Crystal & Symmetry & Method & ΔE$_f$ [eV atom⁻¹] \\
\hline
monoclinic Sn$_3$O$_{13}$P$_3$ & P2$_1$/m & DFT-r2SCAN & -2.0 \\
rhombohedral HfSc$_3$Ag$_3$Se$_8$ & R$\bar{3}$m & DFT-r2SCAN & -1.3 \\
monoclinic NiLiF$_4$ & P2$_1$/c & r²SCAN+U & -2.3 \\
Nb2Ni9Pd & P4/mmm & DFT-r2SCAN & -0.1 \\